Relaxed structures from a DFT study of O on P's site at the Ga core of the 30° Shockley partial in GaP (F-43m)

They can include metastable forms and reference structures, such as a clean host or a free molecule. Learned potentials proposed many of the starting structures, and made any amorphous part.

The defect in the dipole's cell (Ga288OP287, net moment 1 μB), relaxed in r2SCAN:
576
Lattice="20.6184 -18.908 0.9328 19.5518 18.908 -0.8187 0 0 15.4207" pbc="T T T"
P 12.017 9.045 -0.349
Ga 27.627 9.825 -0.27
P 16.54 5.896 -0.175
Ga 25.45 6.668 -0.188
P 18.744 9.032 -0.158
P 25.417 9.026 -0.195
Ga 14.256 9.845 -0.24
P 14.27 12.22 -0.235
P 21.082 2.74 -0.062
Ga 16.606 3.539 -0.108
Ga 23.3 3.525 -0.084
P 23.232 5.884 -0.139
Ga 18.772 6.673 -0.142
Ga 20.972 9.812 -0.149
P 20.97 12.172 -0.118
Ga 16.517 12.983 -0.142
Ga 23.191 12.954 -0.142
P 16.57 15.347 -0.07
P 23.211 15.315 -0.07
Ga 18.816 16.137 -0.029
P 12.477 -0.442 0.145
Ga 14.635 0.396 0.056
Ga 21.199 0.382 0.05
Ga 25.839 -2.751 0.231
Ga 12.497 -2.808 0.281
P 30.429 -3.461 0.384
Ga 10.319 -6.058 0.456
Ga 30.409 -5.843 0.475
P 10.349 -3.744 0.461
P 8.073 -6.741 0.575
Ga 5.863 -2.795 0.691
Ga 32.692 -2.674 0.769
P 5.906 -0.417 0.827
Ga 3.757 0.421 0.933
P 39.599 -0.399 1.044
P 32.852 -0.316 1.105
Ga 37.383 0.407 1.091
P 4.06 2.769 1.16
Ga 6.33 3.539 1.223
P 6.387 5.901 1.321
Ga 33.163 3.631 1.461
P 33.202 5.975 1.491
Ga 8.642 6.659 1.5
P 9.216 -0.602 1.622
P 10.991 2.695 1.627
P 30.959 2.893 1.626
Ga 28.767 6.726 1.622
P 28.749 9.073 1.639
Ga 10.897 9.857 1.555
Ga 13.22 3.53 1.734
P 13.166 5.891 1.657
P 26.57 5.894 1.731
Ga 15.404 6.684 1.733
P 15.384 9.049 1.702
Ga 24.307 9.807 1.742
P 17.735 2.745 1.843
P 24.42 2.741 1.847
Ga 26.631 3.529 1.784
P 19.893 5.886 1.795
Ga 22.118 6.667 1.789
P 22.085 9.026 1.775
Ga 17.622 9.826 1.762
P 17.63 12.19 1.789
P 24.298 12.165 1.769
Ga 19.863 12.971 1.815
P 28.898 -0.399 1.908
Ga 24.563 0.383 1.943
Ga 19.96 3.528 1.855
P 19.907 15.334 1.892
Ga 22.136 16.128 1.881
P 15.662 -0.399 2.037
P 22.345 -0.405 1.978
Ga 11.31 0.372 1.998
Ga 17.876 0.391 1.996
P 18.009 -16.136 2.124
Ga 20.234 -15.345 2.093
P 20.242 -3.542 2.11
Ga 15.784 -2.757 2.136
Ga 22.468 -2.762 2.113
P 20.299 -12.983 2.169
Ga 15.869 -12.171 2.23
Ga 22.53 -12.199 2.179
P 22.553 -9.836 2.205
Ga 24.789 -9.056 2.247
Ga 18.094 -9.039 2.208
P 18.072 -6.681 2.191
P 24.782 -6.693 2.221
Ga 20.297 -5.901 2.175
P 13.578 -3.559 2.226
P 26.981 -3.542 2.2
Ga 29.215 -2.719 2.238
Ga 30.953 0.625 2.231
P 15.873 -9.817 2.252
Ga 13.616 -5.918 2.269
Ga 27.019 -5.903 2.288
Ga 9.192 -2.891 2.313
P 29.282 -9.869 2.391
Ga 11.421 -9.069 2.383
P 11.407 -6.72 2.406
P 31.534 -6.671 2.436
Ga 6.96 -5.965 2.517
Ga 33.781 -5.895 2.626
P 6.976 -3.612 2.566
Ga 7.21 0.387 2.636
P 33.826 -3.527 2.693
Ga 36.093 -2.772 2.809
P 2.712 -0.41 2.857
Ga 0.509 0.402 2.908
P 36.319 -0.412 3.016
Ga 34.128 0.377 3.069
P 7.5 2.706 3.138
P 34.249 2.761 3.331
Ga 32.101 6.729 3.441
Ga 9.782 3.441 3.48
P 9.777 5.831 3.459
P 12.017 9.039 3.508
Ga 29.893 3.695 3.566
P 29.865 6.018 3.553
Ga 12.017 6.66 3.56
Ga 14.258 9.831 3.62
Ga 27.639 9.827 3.587
P 14.274 12.201 3.636
P 14.358 2.74 3.704
P 27.737 2.752 3.711
Ga 16.597 3.528 3.749
P 16.534 5.888 3.675
P 23.24 5.885 3.715
Ga 18.768 6.672 3.713
Ga 25.458 6.673 3.665
P 18.742 9.035 3.693
P 25.424 9.033 3.659
Ga 20.972 9.817 3.704
P 20.977 12.181 3.733
Ga 16.517 12.973 3.722
Ga 23.203 12.967 3.711
P 21.089 2.741 3.792
Ga 23.305 3.524 3.771
P 16.567 15.335 3.808
P 23.25 15.333 3.779
Ga 18.806 16.129 3.837
P 19.021 -0.401 3.916
P 25.621 -0.411 3.918
Ga 14.485 0.391 3.935
Ga 21.233 0.385 3.9
Ga 27.816 0.369 3.851
P 21.328 -16.14 4.015
Ga 23.569 -15.345 4.026
Ga 19.123 -2.758 4.029
P 12.239 -0.418 4.043
Ga 16.903 -15.343 4.07
P 16.965 -12.979 4.14
P 23.642 -12.984 4.109
Ga 19.187 -12.194 4.105
P 19.202 -9.832 4.132
Ga 21.431 -9.05 4.129
P 21.415 -6.689 4.111
Ga 16.958 -5.904 4.121
Ga 23.648 -5.911 4.134
P 23.596 -3.552 4.063
P 16.908 -3.546 4.06
Ga 12.444 -2.771 4.141
Ga 25.827 -2.762 4.095
Ga 25.885 -12.204 4.171
P 25.918 -9.838 4.188
Ga 14.763 -9.047 4.192
P 14.743 -6.693 4.181
P 28.175 -6.674 4.241
P 30.443 -3.452 4.235
P 12.55 -9.838 4.278
Ga 28.162 -9.051 4.292
Ga 10.263 -5.901 4.322
Ga 30.416 -5.84 4.328
P 10.225 -3.509 4.331
P 8.066 -6.724 4.432
Ga 5.931 -2.794 4.539
Ga 32.731 -2.73 4.643
P 6.171 -0.425 4.636
Ga 31.023 0.616 4.719
Ga 3.918 0.393 4.754
P 39.565 -0.409 4.93
Ga 37.367 0.402 4.998
P 4.084 2.754 5.005
P 33.076 -0.412 5.058
Ga 6.344 3.525 5.063
P 6.394 5.892 5.165
Ga 33.189 3.602 5.29
P 33.214 5.952 5.344
Ga 8.645 6.656 5.348
P 30.996 2.859 5.439
Ga 10.896 9.854 5.409
P 10.947 2.669 5.506
P 13.155 5.87 5.516
Ga 28.766 6.726 5.509
P 28.749 9.072 5.506
Ga 13.199 3.503 5.598
Ga 26.622 3.536 5.63
P 19.894 5.886 5.647
P 26.566 5.898 5.591
Ga 15.399 6.663 5.587
Ga 22.119 6.665 5.641
P 15.387 9.026 5.554
P 22.082 9.024 5.629
Ga 17.622 9.816 5.618
Ga 24.304 9.802 5.596
P 17.636 12.179 5.646
P 24.29 12.159 5.627
P 29.086 -0.346 5.749
P 17.739 2.747 5.695
P 24.415 2.74 5.709
Ga 19.964 3.528 5.708
Ga 19.867 12.968 5.669
P 19.916 15.331 5.745
Ga 22.143 16.132 5.725
P 15.684 -0.404 5.835
Ga 17.892 0.391 5.818
Ga 24.534 0.381 5.84
P 22.325 -0.408 5.857
P 17.992 -16.139 5.986
Ga 20.219 -15.344 5.953
P 20.292 -12.983 6.026
Ga 22.523 -12.193 6.035
Ga 20.293 -5.904 6.033
P 13.581 -3.565 6.048
P 20.237 -3.545 5.971
Ga 15.787 -2.762 5.976
Ga 22.461 -2.765 5.972
Ga 11.179 0.362 6.047
Ga 15.872 -12.179 6.085
P 15.873 -9.823 6.112
P 22.552 -9.832 6.06
Ga 24.79 -9.051 6.104
Ga 18.092 -9.043 6.066
P 18.069 -6.685 6.052
P 24.788 -6.687 6.076
Ga 13.62 -5.923 6.109
Ga 27.028 -5.892 6.142
P 27.002 -3.526 6.052
Ga 29.242 -2.686 6.087
P 29.282 -9.872 6.243
Ga 11.423 -9.077 6.205
P 11.41 -6.728 6.197
P 31.532 -6.674 6.293
Ga 6.952 -5.977 6.383
Ga 9.157 -2.888 6.379
Ga 33.782 -5.914 6.499
P 6.95 -3.628 6.458
P 33.825 -3.549 6.586
Ga 36.084 -2.772 6.685
P 2.74 -0.403 6.659
Ga 0.528 0.399 6.738
Ga 7.078 0.404 6.685
P 36.272 -0.409 6.928
P 7.461 2.732 7.013
P 9.155 -0.596 7.063
Ga 34.069 0.404 7.073
P 34.236 2.774 7.207
Ga 9.757 3.459 7.348
P 9.767 5.839 7.316
Ga 32.098 6.722 7.291
Ga 29.915 3.566 7.412
P 29.889 5.93 7.404
Ga 12.012 6.658 7.414
P 12.017 9.033 7.36
Ga 27.627 9.822 7.445
P 16.538 5.895 7.534
Ga 25.45 6.665 7.526
P 25.416 9.024 7.516
Ga 14.265 9.807 7.471
P 14.291 12.166 7.484
P 14.38 2.74 7.557
P 27.727 2.763 7.563
Ga 16.606 3.539 7.602
Ga 23.303 3.523 7.632
P 23.232 5.883 7.573
Ga 18.771 6.673 7.567
P 18.742 9.032 7.55
Ga 20.97 9.812 7.56
P 20.969 12.172 7.59
Ga 16.525 12.966 7.578
Ga 23.19 12.954 7.567
P 23.21 15.315 7.638
Ga 27.931 0.414 7.666
P 21.084 2.74 7.652
P 16.582 15.33 7.666
Ga 18.822 16.13 7.694
P 18.985 -0.399 7.781
P 25.709 -0.399 7.755
Ga 14.634 0.396 7.766
Ga 21.205 0.382 7.77
P 21.332 -16.143 7.864
Ga 16.9 -15.349 7.939
Ga 23.574 -15.349 7.87
P 16.892 -3.542 7.918
P 23.601 -3.547 7.914
Ga 19.111 -2.757 7.887
Ga 25.833 -2.756 7.941
P 12.476 -0.442 7.854
P 16.963 -12.984 8
P 23.642 -12.988 7.956
Ga 19.185 -12.197 7.963
Ga 25.888 -12.216 8.02
P 19.204 -9.834 7.988
P 25.917 -9.847 8.041
Ga 14.752 -9.048 8.047
Ga 21.431 -9.05 7.986
P 14.728 -6.689 8.038
P 21.419 -6.689 7.965
Ga 16.947 -5.902 7.977
Ga 23.65 -5.907 7.987
Ga 12.496 -2.808 7.991
P 12.532 -9.827 8.131
Ga 28.16 -9.059 8.146
P 28.17 -6.68 8.096
P 30.428 -3.458 8.095
Ga 10.317 -6.058 8.166
Ga 30.41 -5.846 8.185
P 10.347 -3.743 8.17
P 8.072 -6.743 8.287
Ga 5.862 -2.795 8.4
Ga 32.705 -2.732 8.523
P 5.903 -0.417 8.535
Ga 3.753 0.419 8.64
P 39.598 -0.407 8.792
Ga 37.377 0.391 8.87
P 4.057 2.767 8.869
Ga 6.327 3.536 8.931
P 32.964 -0.403 9.027
P 6.384 5.896 9.031
Ga 33.175 3.593 9.171
P 33.208 5.946 9.2
Ga 8.639 6.652 9.21
P 9.214 -0.602 9.327
P 10.989 2.694 9.337
Ga 28.774 6.713 9.338
Ga 10.893 9.843 9.261
P 30.977 2.844 9.354
Ga 13.219 3.528 9.444
P 13.166 5.888 9.368
P 26.572 5.893 9.446
Ga 15.405 6.676 9.448
P 15.387 9.037 9.422
P 28.751 9.064 9.351
Ga 26.635 3.53 9.507
P 19.891 5.887 9.504
Ga 22.116 6.667 9.499
P 22.083 9.026 9.485
Ga 17.624 9.817 9.476
Ga 24.305 9.807 9.451
P 17.637 12.179 9.507
P 24.297 12.165 9.478
Ga 19.867 12.964 9.529
P 17.733 2.746 9.554
P 24.426 2.74 9.564
Ga 19.959 3.528 9.565
P 19.916 15.326 9.609
Ga 22.143 16.125 9.594
P 15.66 -0.399 9.747
P 22.36 -0.403 9.7
P 28.961 -0.396 9.652
Ga 11.307 0.372 9.707
Ga 17.873 0.392 9.706
Ga 24.585 0.382 9.678
P 18 -16.147 9.848
Ga 20.227 -15.351 9.808
P 20.244 -3.542 9.821
Ga 15.784 -2.757 9.846
Ga 22.47 -2.761 9.825
P 20.294 -12.988 9.881
Ga 15.868 -12.182 9.941
Ga 22.525 -12.203 9.889
P 22.549 -9.84 9.915
Ga 18.092 -9.043 9.918
P 18.072 -6.684 9.901
P 24.777 -6.697 9.929
Ga 20.297 -5.901 9.885
P 13.577 -3.559 9.936
P 26.969 -3.548 9.904
Ga 29.199 -2.736 9.949
P 15.872 -9.825 9.962
Ga 24.785 -9.061 9.957
Ga 13.616 -5.919 9.977
Ga 27.012 -5.91 9.995
Ga 9.19 -2.89 10.021
Ga 31.049 0.571 9.984
P 29.277 -9.878 10.1
Ga 11.421 -9.071 10.086
P 11.407 -6.722 10.113
P 31.53 -6.69 10.143
Ga 6.959 -5.964 10.226
Ga 33.79 -5.954 10.335
P 6.975 -3.611 10.275
Ga 7.211 0.388 10.342
P 33.84 -3.61 10.404
Ga 36.083 -2.795 10.54
P 2.728 -0.413 10.573
Ga 0.529 0.399 10.63
P 36.269 -0.429 10.813
P 7.5 2.705 10.847
Ga 34.079 0.387 11.078
P 34.247 2.78 11.079
Ga 32.101 6.734 11.139
Ga 9.782 3.441 11.19
P 9.777 5.829 11.17
P 12.016 9.037 11.219
Ga 29.914 3.665 11.291
P 29.876 5.995 11.266
Ga 12.016 6.659 11.271
Ga 14.258 9.825 11.34
Ga 27.638 9.829 11.293
P 14.357 2.741 11.415
P 27.751 2.75 11.432
P 16.533 5.888 11.392
P 23.238 5.887 11.425
Ga 18.767 6.67 11.425
Ga 25.456 6.676 11.376
P 18.744 9.031 11.407
P 25.423 9.035 11.369
Ga 20.973 9.815 11.416
P 14.276 12.193 11.358
P 20.981 12.178 11.446
Ga 16.519 12.965 11.437
Ga 23.206 12.965 11.422
P 21.088 2.742 11.502
Ga 16.596 3.528 11.461
Ga 23.304 3.527 11.482
P 16.574 15.326 11.527
P 23.256 15.331 11.492
Ga 18.812 16.123 11.55
P 19.019 -0.401 11.625
P 25.684 -0.402 11.647
Ga 14.482 0.391 11.645
Ga 21.23 0.385 11.609
Ga 27.903 0.373 11.607
P 21.332 -16.143 11.727
Ga 23.57 -15.347 11.736
Ga 19.123 -2.758 11.739
Ga 16.909 -15.343 11.795
P 23.638 -12.988 11.819
Ga 19.187 -12.193 11.817
P 19.203 -9.83 11.843
Ga 21.432 -9.048 11.84
P 21.417 -6.687 11.821
Ga 16.959 -5.903 11.83
Ga 23.65 -5.908 11.845
P 16.908 -3.545 11.77
P 23.602 -3.547 11.774
Ga 25.835 -2.758 11.809
P 12.236 -0.418 11.752
P 16.965 -12.978 11.855
Ga 25.88 -12.212 11.881
P 25.907 -9.849 11.898
Ga 14.763 -9.045 11.899
P 14.743 -6.692 11.889
P 28.149 -6.702 11.948
P 30.379 -3.517 11.924
Ga 12.443 -2.771 11.851
P 12.549 -9.834 11.981
Ga 28.149 -9.071 12.001
Ga 10.263 -5.9 12.029
Ga 30.386 -5.884 12.031
P 10.223 -3.508 12.04
P 8.065 -6.723 12.14
Ga 32.63 -2.713 12.226
Ga 5.935 -2.794 12.25
P 6.184 -0.426 12.346
Ga 3.936 0.393 12.464
Ga 31.305 0.574 12.475
P 39.587 -0.416 12.648
Ga 37.398 0.398 12.723
P 4.09 2.755 12.715
Ga 6.348 3.527 12.773
O 33.21 0.182 12.863
P 6.396 5.893 12.875
Ga 33.188 3.676 13.009
P 33.212 6.007 13.055
Ga 8.647 6.657 13.059
Ga 10.897 9.86 13.119
P 10.947 2.67 13.218
P 31.028 2.844 13.171
P 13.154 5.873 13.228
Ga 28.765 6.731 13.208
P 28.748 9.076 13.21
Ga 13.199 3.505 13.31
Ga 26.622 3.538 13.34
P 26.566 5.901 13.298
Ga 15.397 6.668 13.304
P 15.385 9.033 13.276
P 22.083 9.024 13.34
Ga 17.623 9.814 13.331
Ga 24.304 9.803 13.307
P 24.292 12.16 13.339
P 17.738 2.747 13.405
P 24.415 2.742 13.416
Ga 19.963 3.528 13.418
P 19.893 5.886 13.358
Ga 22.118 6.666 13.351
P 17.638 12.176 13.36
Ga 19.87 12.965 13.381
Ga 22.149 16.131 13.436
P 15.681 -0.404 13.543
P 29.233 -0.344 13.489
Ga 17.888 0.391 13.526
Ga 24.535 0.382 13.539
P 19.922 15.327 13.456
P 22.326 -0.406 13.56
P 18.008 -16.138 13.702
Ga 20.23 -15.339 13.664
P 20.296 -12.978 13.737
Ga 22.527 -12.19 13.746
Ga 20.297 -5.9 13.743
P 20.24 -3.542 13.681
Ga 15.786 -2.761 13.686
Ga 22.465 -2.763 13.682
Ga 15.879 -12.159 13.795
P 15.877 -9.807 13.821
P 22.553 -9.829 13.771
Ga 18.097 -9.034 13.776
Ga 24.791 -9.049 13.815
P 18.073 -6.678 13.761
P 24.789 -6.684 13.787
Ga 13.621 -5.922 13.817
P 13.58 -3.564 13.757
P 27.007 -3.523 13.764
Ga 29.25 -2.694 13.799
Ga 11.18 0.363 13.759
Ga 11.422 -9.073 13.91
P 11.41 -6.725 13.905
Ga 27.03 -5.892 13.852
P 29.283 -9.871 13.953
P 31.526 -6.668 13.998
Ga 6.954 -5.976 14.093
Ga 9.159 -2.888 14.091
Ga 33.761 -5.852 14.18
P 6.952 -3.627 14.169
P 33.781 -3.462 14.225
Ga 36.054 -2.75 14.37
P 2.762 -0.405 14.367
Ga 0.559 0.402 14.44
Ga 7.083 0.406 14.399
P 36.189 -0.378 14.586
Ga 33.997 0.542 14.586
P 7.463 2.734 14.725
P 9.158 -0.596 14.778
P 34.248 2.865 14.917
P 9.77 5.845 15.028
Ga 32.089 6.747 15.005
Ga 9.76 3.462 15.06
Ga 29.908 3.591 15.106
P 29.882 5.951 15.106
Ga 12.014 6.667 15.126
Ga 27.935 0.402 15.336
P 14.38 2.741 15.268
P 27.729 2.759 15.263
P 25.704 -0.397 15.446
P 18.981 -0.399 15.487
P 21.344 -16.14 15.572
Ga 16.921 -15.314 15.644
Ga 23.582 -15.346 15.58
P 16.892 -3.54 15.628
P 23.607 -3.543 15.626
Ga 19.111 -2.756 15.596
P 16.973 -12.957 15.708
P 23.647 -12.985 15.666
Ga 19.195 -12.182 15.674
Ga 25.891 -12.213 15.73
P 19.21 -9.823 15.699
Ga 21.437 -9.043 15.697
P 14.728 -6.683 15.748
P 21.423 -6.683 15.677
Ga 16.948 -5.899 15.687
Ga 23.654 -5.903 15.699
P 12.529 -9.808 15.843
P 25.919 -9.844 15.752
Ga 14.753 -9.04 15.758
P 28.17 -6.678 15.807
Ga 28.162 -9.055 15.855
